α-SiO2 (cristobalite) (101) with 4.9 surface Si-CH3 moieties per nm², etch step (*O)3Si(CH3) + HF(g) + HF(g) → (*O)2SiF(CH3) + *OH + HF(g) (HF breaking the Si-O back bond, with a second HF as the proton's relay), 1.63 nm² surface cell
functional: HSE06-D3(BJ)//r²SCAN+rVV10
remark: r2SCAN+rVV10 missed its lab check on barriers; a higher saddle may lie on the way; the saddle covers only a later part of the step
E_act (adsorbed reactants → TS): 1.41 eV
transition state energy E_TS referenced to the free reactants: 0.55 eV